{"compound": "thermal atomic layer deposition of Ir on Ir(111) using Ir(CH2CHCH2)(CO)3, O2 and H2, pulsed in that order", "system": "doses: 10 Pa for 2 s then 100 Pa for 10 s then 100 Pa for 10 s, with 5 s purges", "method": "a mean-field microkinetic model on r2SCAN+rVV10//rev-vdW-DF2 (worse than guessing on published processes)", "remark": "this model missed its lab check; the model has no sink for the precursor's carbon, so any that stays limits growth; self-limited growth; growth that counts as self-limited may still rise with the dose", "net number of Ir atoms deposited per unit area per cycle at 300 °C [atoms/nm²]": 9.6}